Crystal & Symmetry & Case & Method & Remark & Result \\
\hline
wurtzite aluminum nitride & - & $\mathrm{S_{N}}$–$\mathrm{V_{Al}}$, charge +1, spin 3/2, about Cs symmetry, nucleus: Al with 4 N at 1.88 to 1.89 Å, 1.88 Å from the atom with the most spin, mean of 2 alike, the lower in isotropic coupling's size of 2 such & PBEsol on HSE06 geometries & the ground state is unsure & ²⁷Al quadrupolar coupling constant 3.87 MHz; local spin population from Voronoi analysis 0.003 electrons \\
alpha-Al2O3 & R-3c & C on Al's site next to Zn on Al's site, charge -1, spin 1/2, about C1 symmetry, nucleus: Al with 6 O at 1.75 to 2.12 Å, 3.09 Å from the atom with the most spin & PBEsol on HSE06 geometries & the sign means little, as η is near 1 & ²⁷Al quadrupolar coupling constant -7.53 MHz \\